DFT results

Task: estimate the r2SCAN+U shifted to the HSE06 gap result for Co5ZnBa6Si6O24 [P1].
Answer: long-wavelength limit of the optical refractive index n∞ 1.73, electronic contribution to the dielectric constant 3.01, index of refraction n for 589 nm light 1.76, zero-frequency electronic birefringence Δn(0) 0.012, optical birefringence at 589 nm 0.013 and Abbe number 46

Task: estimate the DFT-r2SCAN result for CrWSi2 [P4mm].
Answer: computed band gap Eg 0.00 eV

Task: estimate the DFT-r2SCAN result for Ti8Si [I4/mmm].
Answer: real part of the dielectric constant at a wavelength of 633 nm -2.2 and optical dielectric constant (imaginary part, 633 nm) 19

Task: estimate the DFT-r2SCAN result for NiCoLa2 [P21/m].
Answer: shortest Co–Ni distance 2.41 Å and shortest La–Ni distance 2.93 Å

Task: estimate the r2SCAN+U+rVV10 result for MnKCsCl4 [P21/m].
Answer: electron occupation of the 5p subshell per cesium atom 6.0, VBM-referenced center of mass of the occupied Cs 5p partial DOS -6.78 eV, electron occupation of the 3p subshell per potassium atom 6.0, VBM-referenced center of mass of the occupied K 3p partial DOS -12.23 eV, electron occupation of the 3d subshell per manganese atom 5.2 and VBM-referenced center of mass of the occupied Mn 3d partial DOS -2.51 eV

Task: estimate the DFT-r2SCAN result for Ga4Ru4Ca3 [I-43m].
Answer: elastic stiffness constant C11 150 GPa, elastic stiffness constant C12 72.5 GPa and elastic stiffness constant C44 45.0 GPa

Q: What does DFT-r2SCAN give for IrMg4Sr [Pmma]?
A: The elastic stiffness constant C11 is 58.9 GPa, the elastic stiffness constant C12 is 33.8 GPa, the elastic stiffness constant C13 is 24.5 GPa, the elastic stiffness constant C22 is 80.2 GPa, the elastic stiffness constant C23 is 27.6 GPa and the elastic stiffness constant C33 is 60.8 GPa.

Q: What does DFT-r2SCAN give for Sn5Sc3 [Fddd]?
A: The electron occupation of the 3d subshell per scandium atom is 1.9, the normalized first moment of the occupied Sc 3d projected density of states about EF is -1.72 eV, the electron occupation of the 5s subshell per tin atom is 1.4, the normalized first moment of the occupied Sn 5s projected density of states about EF is -7.67 eV, the electron occupation of the 5p subshell per tin atom is 2.9 and the normalized first moment of the occupied Sn 5p projected density of states about EF is -3.15 eV.

Task: estimate the DFT-r2SCAN result for double perovskite barium lutetium tantalate.
Answer: effective mass of electrons 0.66 m₀

Q: What does DFT-r2SCAN give for Ga4ZnNi [P4/mcc]?
A: The electronic density of states at the Fermi level N(EF) is 0.35 per eV per atom.

Q: What does DFT-HSE06 give for Li3CmBi2 [P-3m1]?
A: The computed band gap Eg is 0.00 eV.

Task: estimate the DFT-r2SCAN result for GaNi4Mg3 [I4/mmm].
Answer: cell volume per atom 13.2 Å³/atom

Task: estimate the DFT-r2SCAN result for Sr3Zn3In2 [Cmcm].
Answer: worst-axis ρ0λ 41.9 ×10⁻¹⁶ Ω m²

Q: What does DFT-r2SCAN give for Sn2CuV [P4/nmm]?
A: The logarithmic volume derivative of the magnetic moment is 1.12 and the bulk modulus −V(∂P/∂V) is 78.8 GPa.

Q: What does DFT-r2SCAN give for Ir2Fe [Cmcm]?
A: The elastic stiffness constant C11 is 417 GPa, the elastic stiffness constant C12 is 207 GPa, the elastic stiffness constant C13 is 237 GPa, the elastic stiffness constant C22 is 418 GPa, the elastic stiffness constant C23 is 207 GPa and the elastic stiffness constant C33 is 403 GPa.

Task: estimate the r2SCAN+rVV10 result for NbCoCs2S4 [P-1].
Answer: ⟨V_Bader⟩(Cs) 38.3 Å^3, ⟨V_Bader⟩(Co) 13.4 Å^3, ⟨V_Bader⟩(Nb) 14.3 Å^3 and ⟨V_Bader⟩(S) 33.9 Å^3